Calculated properties

- Dy-Pt-In compound DyPt2In (P6_3/mmc, hexagonal), (10-16) slab: r2SCAN WF 3.59 eV